DFT results

Task: estimate the HSE06 on r2SCAN+rVV10 geometries result for a vacuum-separated Hf0.5Zr0.5O2 (111) slab containing 2 cation planes and constructed from the non-centrosymmetric orthorhombic structure (space group Pca2_1) (polar axis [001], Hf planes alternating with Zr planes, adsorbed F⁻ (positive face) and F on O sites (negative face), each at a coverage of 1 per 45 Å²) (remark: not checked against measurements).
Answer: surface energy (mean of both faces, relative to the crystal and free HF and H2O at 0 K) 0.73 J m-2, relative energy (references: monoclinic P21/c bulk, free HF and free H2O, 0 K) 580.6 meV per cation, bulk energy difference ΔE, parent phase minus monoclinic (P21/c) phase 66.5 meV per cation, ΔE_rxn per surface charge pair for bare slab + HF → modified slab + H2O -2.605 eV, vacuum level on the side the polarization points toward minus that on the opposite side 0.58 eV and change in ionization potential relative to the bare film (from the bulk VBM, averaged over both surfaces) 0.31 eV

Q: What does PBEsol give for the band of the Si-H stretch of SiH bonded to two Cl and Ge (one mode per cell) at the reacting site after the step SiH2Cl2(g) → SiHCl2* + H* (at the two atoms of one dimer (bare Ge and bare Ge)) on clean Si(001)-(2×1) surface (in-plane cell area of 2.4 nm²) (remark: the product may have lower forms)?
A: The mean length of the bonds involved in the stretch is 1.497 Å.

Task: estimate the ωB97M-V//r2SCAN+rVV10 result for the reaction Zn* + F* + HBr(g) → ZnBr* + HF(g) at a top Zn atom (originally bonded to 4 F and 1 O) on fluorinated wz-ZnO(10-10), 11.9 F nm⁻² (surface area of 1.34 nm² per cell) (remark: not checked against measurements; the surface is metastable, as it has a lower form).
Answer: ΔE_uptake of the ligand -0.76 eV

Q: What does PBEsol give for anatase TiO2 with 1 Mg for Ti and 1 O vacancy in 8 formula units (lowest arrangement found, stress-free, space group Cm, the ideal anatase cell's axes a ≤ b, single domain at 0 K and fixed strain) (remark: the same calculation in r2SCAN+rVV10 missed its lab check; the anatase cell is probably only metastable; the cell is polar, so this may be a frozen ferroelectric's response)?
A: The smallest principal static dielectric constant ε_s,min is 19.9, the intermediate principal static dielectric constant is 44.4 and the highest principal value of the static permittivity tensor is 48.2.

Q: What does RPBE//PBE0-D3(BJ) give for the gas-phase reaction Ir(Me-amd)(CO)2 → Ir(CO)2 + Me-amd (Me-amd: N,N'-dimethylacetamidinate) (remark: not checked against measurements; spin-orbit coupling is treated only roughly)?
A: The enthalpy change for the reaction at 298 K is 356.9 kJ mol⁻¹.

Task: estimate the B2GP-PLYP-D3(BJ)//ωB97X-D3(BJ) result for the gas-phase dissociation CHClBr2 → CHClBr + Br (remark: not checked against measurements).
Answer: energy required to break the bond at T = 0 K 2.47 eV

Task: estimate the optB88-vdW//r2SCAN+rVV10 result for the reaction O-H* + HfCl4 → O-HfCl3* + HCl at a full inhibitor layer of 2,2,6,6-tetramethyl-3,5-heptanedione (enol) (bound by Hthd + OH* → C11H19O2* + H2O; 1.4 per nm²), less one molecule per cell, on amorphous SiO2 with 4.1 OH per nm² (1.45 nm² cell) (remark: not checked against measurements; one patch of a glass that a learned potential made; the slab has a lower form).
Answer: apparent barrier (transition state vs. separated reactants) -1.04 eV, energy barrier with respect to the adsorbed state 0.44 eV, ΔE_TS = E_TS(with inhibitor) − E_TS(without inhibitor), best site on each surface -0.35 eV, ΔE_r for forming the adsorbed products from the non-interacting reactants -1.16 eV and net reaction energy with reactants and products at infinite separation -0.73 eV

Task: estimate the r2SCAN ΔSCF on r2SCAN+rVV10 geometries result for an N atom (bonded to C and W) of intact adsorbed W(NtBu)2(NMe2)2 on clean (0001)-oriented α-Al2O3 surface (surface coverage 0.73 nm⁻²) (remark: not checked against measurements).
Answer: initial-state part of the N 1s shift (relative to N bonded to C and W in gaseous W(NtBu)2(NMe2)2) 2.32 eV

Task: estimate the ωB97M-V/SMD//B3LYP-D4 with no outer waters result for the substitution of C5H8NO2⁻ for H2O in aqueous [Fe(H2O)6]³⁺ to form [Fe(C5H9NO2)(OH)(H2O)4]²⁺ (ligand, in any protonation state: L-prolinate) (remark: this method missed its lab check; the method's mean absolute error on like measurements is 8.1 log units).
Answer: log10 K_assoc at T = 25 °C 25.6 and standard Gibbs free energy change for the reaction at 25 °C -146.3 kJ mol⁻¹

Q: What does PBEsol ΔSCF on r2SCAN geometries give for the Si_{La} defect in A-type La2O3 (charge +1, atom: O with 1 Si at 1.68 Å and 3 La at 2.41 to 2.42 Å, 1.7 Å from the defect) (remark: such values missed their lab check)?
A: The O 1s BE shift referenced to the same crystallographic site in the pristine host is 1.34 eV and the O 1s core-level binding energy shift relative to the average over O sites in the perfect crystal is 1.46 eV.

Q: What does r2SCAN+rVV10 give for the etch step CHF3(g) → CHF (on 3 Ti) + 2 F (each on 3 Ti) (CHF3 breaking its C-F bond) on uncovered Ti(0001) surface (surface area of 1.19 nm² per cell) (remark: r2SCAN+rVV10's magnetism here may be an artefact)?
A: The change in zero-point energy from the adsorbed state to the transition state is -0.06 eV, the zero-point contribution to the energy of the transition state above the separated reactants is -0.06 eV, the ZPE correction to the adsorption energy before reaction is 0 eV and the zero-point energy correction to the reaction energy, from separated reactants to product is -0.13 eV.

Q: What does RPBE//rev-vdW-DF2 give for the surface reaction AlHI2_ads → AlI2_ads + H_ads on single-crystal Mo(110) (remark: a bond is so stretched that an adsorbate may be little more than its pieces; no saddle, as the path falls straight to the products; a reactant or product has no intact minimum; further bonds break past the saddle)?
A: The energy barrier of the proposed pathway from the adsorbed reactant is 0.17 eV.

Q: What does transition-state theory with Eckart tunneling on ωB97M-V//ωB97X-D3(BJ) give for the gas-phase reaction Si(CH3)3(OCH3) + Si(NH2)(OSiH3)3 → Si(CH3)3(NH2) + Si(OCH3)(OSiH3)3 (second reactant: a molecular model of an amino group on oxide; surface modeled: silicon oxynitride) (remark: not checked against measurements)?
A: The log10 rate constant (cm3 molecule-1 s-1, 100 °C, high-P limit) is -30.5, the log10 rate constant (cm3 molecule-1 s-1, 200 °C, high-P limit) is -28.0, the log10 rate constant (cm3 molecule-1 s-1, 300 °C, high-P limit) is -26.4 and the log10 rate constant (cm3 molecule-1 s-1, 400 °C, high-P limit) is -25.2.

Task: estimate the r2SCAN+rVV10 result for a free-standing (111) film of 5 cation layers cut from polar orthorhombic (Pca21) ZrO2 (polar axis c, 1×2 cell, with 3 × (OH⁻ added on the positive face and H⁺ added on the negative face) per 92 Å² cell) (remark: not checked against measurements; includes the effect of the field from its faces' net charge).
Answer: excess stress per surface in the direction of the 7.17 Å cell edge (positive values tensile) 4.64 N/m, excess stress per surface transverse to the 7.17 Å cell edge (positive values tensile) 3.02 N/m and magnitude of the excess stress σ_xy per face (x along the 7.17 Å cell edge) 0.08 N/m

Task: estimate the ωB97M-V/SMD//B3LYP-D4 with 12 explicit outer waters result for the monocation [VCl(H2O)5]⁺ in water solution (S = 3/2 state in an octahedral environment).
Answer: net IAO charge on the outer-sphere waters 0.39 e

Task: estimate the optB88-vdW//rev-vdW-DF2 result for the reaction CHC* → CH* + C* on Si-terminated hexagonal MoSi2(10-11) (remark: the same calculation in rev-vdW-DF2 missed its lab check).
Answer: activation energy from the adsorbed reactant 2.01 eV